MACE-MPA-0 (machine-learned potential) predicts that the rhombohedral InAgAu (11-20) surface (space group #160) (film 4.7 angstroms in thickness) has an E<sub>surf</sub> of 0.5 J/m².
DFT-PBE gives the L10 AuPd (110) surface (space group #123) (film 6.0 angstroms in thickness) (remark: doubtful: it includes the strain energy of another functional's geometry) an E<sub>surf</sub> of 1.3 J/m².
DFT-PBE gives the (100) surface of NaSn2 (space group Fmmm) (7.0 Å film) (remark: doubtful: it includes the strain energy of another functional's geometry) an E<sub>surf</sub> of 0.2 J/m².
DFT-PBEsol predicts that a (001) slab of tetragonal chalcocite (Cu<sub>2</sub>S) (film 7.8 angstroms in thickness) has an E<sub>surf</sub> of 0.6 J/m².
DFT-PBEsol predicts that the alpha-W (110) surface (film 6.7 angstroms in thickness) has an E<sub>surf</sub> of 3.7 J/m². Experimentally, W (Im-3m) has a mean surface energy of 2.9 J/m² (crystal-vapor).
DFT (LDA) gives the cubic KBH<sub>4</sub> (110) surface (space group #216) (film 7.1 angstroms in thickness) an E<sub>surf</sub> of 0.4 J/m².
MEAM (force field) predicts that the tetragonal PdCo<sub>2</sub> (110) surface (space group #139) (film 3.7 angstroms in thickness) has an E<sub>surf</sub> of 2.0 J/m².
EAM (force field) predicts that the (001) surface of TaMo2 (space group Cmcm) (11.2 Å film) has an E<sub>surf</sub> of 2.2 J/m².
SevenNet-l3i5 (machine-learned potential) gives the tetragonal InLiO<sub>2</sub> (110) surface (space group #141) (film 7.7 angstroms in thickness) an E<sub>surf</sub> of 1.4 J/m².
PET-OMAD-S (machine-learned potential) predicts that the rhombohedral PbSn<sub>4</sub>S<sub>3</sub>Te<sub>2</sub> (11-20) surface (space group #160) (film 8.6 angstroms in thickness) has an E<sub>surf</sub> of 0.3 J/m².
LAK gives the trigonal Pb<sub>3</sub>S<sub>2</sub>Se (11-20) surface (space group #164) (film 4.2 angstroms in thickness) (remark: doubtful: it includes the strain energy of another functional's geometry) an E<sub>surf</sub> of 0.2 J/m².
DFT-r2SCAN predicts that the chalcopyrite InAgS<sub>2</sub> (110) surface (film 6.3 angstroms in thickness) has an E<sub>surf</sub> of 0.5 J/m².
DFT (LDA) gives the rhombohedral MoLiC<sub>2</sub> (11-20) surface (space group #166) (film 9.2 angstroms in thickness) (remark: doubtful: it includes the strain energy of another functional's geometry) an E<sub>surf</sub> of 1.3 J/m².
DFT-PBEsol gives the (010) surface of CsCrCl3 (space group C2/m) (7.1 Å film) (remark: not the ground state) an E<sub>surf</sub> of 0.2 J/m².
DFT-r2SCAN predicts that the (010) surface of SiO2 (space group Pna21) (10.7 Å film) has an E<sub>surf</sub> of 2.2 J/m². Experiment gives SiO2 (phase not stated) a mean surface energy of 0.287 J/m².
PET-OMAD-S (machine-learned potential) gives the hexagonal GaTi<sub>2</sub>As<sub>3</sub> (11-20) surface (space group #187) (film 3.6 angstroms in thickness) an E<sub>surf</sub> of 0.8 J/m².
DFT-r2SCAN predicts that the monoclinic ordered Mg<sub>0.25</sub>Cd<sub>0.75</sub>O (010) surface (space group #8) (film 5.3 angstroms in thickness) (remark: doubtful: it includes the strain energy of another functional's geometry) has an E<sub>surf</sub> of 1.0 J/m².
rigid-ion Morse (force field) predicts that the monoclinic MnCa<sub>3</sub>O<sub>4</sub> (010) surface (space group #12) (film 6.6 angstroms in thickness) has an E<sub>surf</sub> of 1.5 J/m².
DFT-PBEsol gives the C54 TiSi<sub>2</sub> (001) surface (film 8.5 angstroms in thickness) an E<sub>surf</sub> of 2.2 J/m².
DFT-PBE gives the trigonal Ti<sub>3</sub>GaBe<sub>2</sub> (10-10) surface (space group #164) (film 11.0 angstroms in thickness) (remark: doubtful: it includes the strain energy of another functional's geometry) an E<sub>surf</sub> of 2.1 J/m².
DFT-PBE predicts that the CuPt-type In<sub>0.5</sub>Ga<sub>0.5</sub>As (11-20) surface (film 6.2 angstroms in thickness) has an E<sub>surf</sub> of 0.5 J/m².
DFT-PBEsol predicts that the (11-20) surface of In3P2As (space group P3m1) (4.2 Å film) (remark: doubtful: it includes the strain energy of another functional's geometry) has an E<sub>surf</sub> of 0.5 J/m².
DFT-PBEsol predicts that the orthorhombic Cu<sub>5</sub>Mg<sub>3</sub> (010) surface (space group #38) (film 17.9 angstroms in thickness) has an E<sub>surf</sub> of 1.5 J/m².
PBE+D3(BJ) predicts that the cubic GaP (110) surface (film 5.8 angstroms in thickness) has an E<sub>surf</sub> of 1.0 J/m². In the lab, the (110) surface of GaP (F-43m) shows a surface energy of 1.9 J/m² (zinc-blende, (110) face).